First-principles data

r2SCAN+rVV10 with PBEsol's Born charges and ε∞ gives perovskite SrZrO3 with 1 Nb for Zr and 1 N for O in 8 formula units (lowest arrangement found, stress-free, space group P1, pseudocubic axes a ≤ b ≤ c, single domain at 0 K and fixed strain) (remark: this method missed its lab check; the cell is polar, so this may be a frozen ferroelectric's response) a mean static relative permittivity of 37.6, a static dielectric constant along a of 40.4, a static dielectric constant along b of 37.8 and a static dielectric tensor component εcc of 34.7. LDA predicts that anatase TiO2 with 1 In for Ti and 1 P for Ti in 16 formula units (lowest arrangement found, stress-free, space group Pm, the ideal anatase cell's axes a ≤ b, single domain at 0 K and fixed strain) (remark: the same calculation in r2SCAN+rVV10 missed its lab check; the cell is polar, so this may be a frozen ferroelectric's response) has a mean static relative permittivity of 61.3, a static dielectric constant along a of 59.4, a static dielectric constant along b of 102 and a static dielectric tensor component εcc of 22.2. r²SCAN predicts that polar o-Hf0.75Zr0.25O2 with 12.5% of the cations replaced by Sc and 3.12% of the O sites left vacant as compensation (fully relaxed, single Hf21Zr7Sc4O62 SQS) has an average low-frequency dielectric constant at constant strain of 25.6, a static relative permittivity εr along the long axis a at constant strain of 19.9, an ε22(0), electronic plus ionic, at fixed strain of 24.6 and a static dielectric tensor component ε33 at fixed strain, with 3 along the polar axis c of 32.2. PBEsol gives Hf-alloyed SrZrO3 perovskite with 6 Hf on the Zr sublattice per 8 formula units (one quasi-random atomic arrangement, lattice vectors frozen at their stress-free values, symmetry P21/m, pseudo-cubic axes a, b, c from shortest to longest, one domain at 0 K) (remark: the same calculation in r2SCAN+rVV10 missed its lab check) a mean static relative permittivity of 31.6, a static dielectric constant along a of 33.3, a static dielectric constant along b of 30.6 and a static dielectric tensor component εcc of 30.9. r2SCAN+rVV10 with PBEsol's Born charges and ε∞ predicts that halite-structure MgO with 2 Sc at Mg sites plus 1 Mg vacancy, 16 formula units per cell (lowest arrangement found, stress-free, space group Fmm2, pseudocubic axes a ≤ b ≤ c, single domain at 0 K and fixed strain) (remark: this method missed its lab check; r2SCAN+rVV10 misses the rise in permittivity seen in real (Be,Mg)O films) has a mean static relative permittivity of 11.3, a static dielectric constant along a of 11.1, a static dielectric constant along b of 11.1 and a static dielectric tensor component εcc of 11.7. r2SCAN+rVV10 gives polar orthorhombic (Pca21) HfO2 with K on 6.25% of the cation sites and compensating vacancies on 4.69% of the O sites (stress-free, one quasi-random Hf30K2O61 cell) (remark: the polar phase is strongly distorted) an average low-frequency dielectric constant at constant strain of 22.0, a static relative permittivity εr along the long axis a at constant strain of 20.2, an ε22(0), electronic plus ionic, at fixed strain of 22.1 and a static dielectric tensor component ε33 at fixed strain, with 3 along the polar axis c of 23.7.